Computed values

1. OH⁻-mediated Si–O bond scission in the SiO2 model cluster SiF3-OSi(OH)3 in water, with 6 extra explicit water molecules and 1 M etchant, via an associative route: PBE0-D3(BJ)/SMD//B3LYP-D4 (remark: this method missed its lab check) G(INT3, adduct) − G(separated reactants) at 25 °C -54.2 kJ/mol, Gibbs free energy of the fourth intermediate (adduct) relative to the separated reactants at 25 °C -27.0 kJ/mol, relative Gibbs energy of intermediate 5 (adduct, 25 °C, separated reactants = 0) -39.0 kJ/mol, relative free energy of the product complex (PC) at 25 °C, with the sum of the isolated reactants set to zero -74.6 kJ/mol